First-principles data

Crystal; Case; Method; Remark; E_kin,proj(t = 60.1 fs) [eV]; E_kin,proj(t = 74.8 fs) [eV]; E_kin,proj(t = 92.8 fs) [eV]; E_kin,proj(t = 107.8 fs) [eV]; E_kin,proj(t = 137.8 fs) [eV]; E_kin,proj(t = 152.8 fs) [eV]
Si₀.₅Ge₀.₅(100)-(2×1):Cl surface with one Cl bonded to each dimer atom; one impact of a neutral 15 eV Ar atom, normal incidence, b(Cl) = 0.53 Å and b(Ge) = 1.22 Å, with Cl 2.0 Å above the top and Ge at it, Ts = 0 K, depth counted from the highest atom of the host, positive below; r2SCAN molecular dynamics; one trajectory, not a mean; 3.53; 3.43; 3.24; 3.42; 3.57; 3.58